Calculated properties

CoTe$_2$O$_5$ (Pbcn, orthorhombic)
functional: r2SCAN+U
electron density of states mass: 1.3 m_e
effective density of conduction states at 300 K: 3.5e+19 per cm³
distance to the next conduction band of its spin: 0.29 eV
hole mass: 0.72 m_e
hole density of states mass: 0.79 m_e
effective density of valence states at 300 K: 1.8e+19 per cm³

RaCu$_3$O$_4$ (Cmmm, orthorhombic)
functional: DFT (r2SCAN)
mean electron effective mass: 1.10 m_e

monoclinic Ag₂Cs₂S₄U (C2/m, No. 12)
functional: r2SCAN+rVV10
sizes of spin moments (with spin-orbit coupling, U): 1.79 μB
net spin moment (with spin-orbit coupling): 1.87 μB per formula unit

Ca$_2$Rh$_3$Al$_9$ (Cmcm, orthorhombic)
functional: DFT (r2SCAN)
wavelength (dip in reflectance): 660 nm
reflectance (dip in reflectance): 37 %